Calculations on a neutral Sc vacancy (site 2 of 2) in Sc3In2GaN6 (P-3m1) (36-atom cell) with DFT-PBEsol (remark: doubtful) yield a net spin moment of the cell of 0.398 μB and a largest spin moment on one atom of 0.034 μB.
Calculations on P_Ni (site 2 of 2) in La₄Ni₃O₈ (La-438) (I4/mmm, no. 139) (1/6 substitution) with DFT-HSE06 yield a density of states within about 0.4 eV of the Fermi level of 0.067 states/eV per atom, a spin polarisation near the Fermi level of 61.27 %, a net spin moment of the cell of 5 μB and a largest spin moment on one atom of 1.295 μB.
With DFT-r2SCAN, we obtain for a (100) slab of TaAlB (Cmcm, no. 63) (slab thickness = 6.6 Å) a density of states within about 0.2 eV of the Fermi level of 0.561 states/eV per atom.
With DFT-r2SCAN, we obtain for a (100) slab of MnFeSi₂ (P2₁, no. 4) (slab thickness = 4.4 Å) a density of states within about 0.2 eV of the Fermi level of 0.599 states/eV per atom, a spin polarisation near the Fermi level of -30.86 % and a largest spin moment on one atom of 3.275 μB.
Calculations on a (110) slab of La₂Ni₂Au (Cmmm, no. 65) (slab thickness = 11.3 Å) with DFT (LDA) yield a work function of 2.9 eV.
Calculations on a (110) slab of ZrNi₅Al₄ (P4/mmm, no. 123) (slab thickness = 6.1 Å) with PET-OMat-S (machine-learned potential) yield a surface energy of 1.5 J/m².
Calculations on PtSbSe (P3m1) with DFT-PBEsol (remark: without LO-TO splitting) yield a top optical phonon of 179 cm⁻¹.
Calculations on Nb_Ti (site 2 of 2) in Ti₄GaC₂Se (P6̄m2, no. 187) (1/16 substitution) with DFT-HSE06 yield a substitution energy of 0.2 eV.
Calculations on Fe₂AgAl₃ (P4/mmm, no. 123) with MACE-MPA-0 (machine-learned potential) yield a shear modulus (Hill average) of 62.51 GPa, a Young's modulus (Hill average) of 162.2 GPa, an elastic constant C11 of 207.8 GPa, an elastic constant C12 of 98.57 GPa, an elastic constant C13 of 112.3 GPa and an elastic constant C33 of 151.2 GPa.
Calculations on a (001) slab of SrCaInN (Cmcm, no. 63) (slab thickness = 4.9 Å) with DFT-PBEsol (remark: doubtful) yield a density of states within about 0.2 eV of the Fermi level of 0.498 states/eV per atom.
With DFT-PBEsol, we obtain for a neutral Zn vacancy (site 1 of 2) in CaZnGe (P-6m2) (36-atom cell) (remark: doubtful: the average over energy may be far from the value at the Fermi level itself, and can even change the other way) a density of states within about 0.4 eV of the Fermi level of 0.367 states/eV per atom.
With DFT-HSE06, we obtain for a (100) slab of RbNa₂NiO₂ (I4/mmm, no. 139) (slab thickness = 9.3 Å) an ionization potential of 3.1 eV.